First-principles data

formula  symmetry  system  functional  average volume per atom [A^3/atom]
trigonal In2Ga2PAs3  P3m1, #156  uniaxial strain ∥ [0001]: +3.6%  vdW-DF3-opt2  25.9
hexagonal Cs2AgAuTe2  P-6m2, #187  uniaxial strain ∥ [0001]: -0.5%  r2SCAN  37.2
In8PAs6Sb  R3m  -  r2SCAN  29.0
orthorhombic HfTi3Ir4  Imm2, #44  -  PET-OMat-S (machine-learned potential)  15.7